Calculated properties

NiRh3Co4 (P4mm, tetragonal); r2SCAN meta-GGA; N(E) within ~0.2 eV of EF 1.083 states/eV per atom; spin polarisation near the Fermi level -33.94 %; maximum spin magnetic moment on a single atom 2.001 Bohr magnetons
Ti3Ru2Tl3 (P-62m, hexagonal); optPBE-vdW; N(E) within ~0.2 eV of EF 0.797 states/eV per atom
Nb2C (Pnnm, orthorhombic); DFT (PBEsol); N(E) within ~0.2 eV of EF 0.454 states/eV per atom
Ge3Si3C4 (R3m), at 2 GPa; GFN1-xTB (tight binding) (remark: doubtful: it relaxed to a cell whose proportions differ from the given one's by over 8%); N(E) within ~0.2 eV of EF 0.303 states/eV per atom
In3Ga2N4As (I-4m2, tetragonal); HSE06 hybrid DFT; N(E) within ~0.2 eV of EF 0.071 states/eV per atom
Ta7Ni (Im-3m, cubic), +1.5% biaxial strain parallel to (110); DFT (PBEsol); N(E) within ~0.2 eV of EF 1.005 states/eV per atom; energy difference ΔE with respect to the unstrained lattice 5.995 meV per atom; avg. in-plane stress (+ = tension) 3.675 GPa
TiNbZn4 (F-43m); HSE06 hybrid DFT; N(E) within ~0.2 eV of EF 0.622 states/eV per atom
Co2AlCu (P4mm, tetragonal); HSE06 hybrid DFT; N(E) within ~0.2 eV of EF 0.319 states/eV per atom; spin polarisation near the Fermi level -28.13 %; maximum spin magnetic moment on a single atom 2.165 Bohr magnetons
TiNi4Au (F-43m); optB88-vdW; N(E) within ~0.2 eV of EF 0.678 states/eV per atom
Nb3Ag2 (P6_3/mmc, hexagonal); DFT (PBEsol); N(E) within ~0.2 eV of EF 0.812 states/eV per atom
gamma-Cu3Sn (Fm-3m, cubic); DFT (PBEsol); N(E) within ~0.2 eV of EF 0.207 states/eV per atom; mean Fermi velocity ⟨vF⟩ 12.68 10⁵ m/s
ordered In0.5Al0.5S (I4/mcm, tetragonal); r²SCAN+rVV10; N(E) within ~0.2 eV of EF 0.028 states/eV per atom